Computed values

Formula	Space group	Case	Method	Result
orthorhombic Ni5Fe	Amm2, no. 38	point defect Au_Fe, 1 in every 6 substituted	r2SCAN+rVV10	energy of substitution 1.16 eV
rhombohedral ordered Cd0.875Hg0.125S0.875Se0.125	R3m, no. 160	-	LC-ωPBE	theoretical largest energy gap near the Fermi level 5.700 eV; theoretical occupied-unoccupied gap 5.700 eV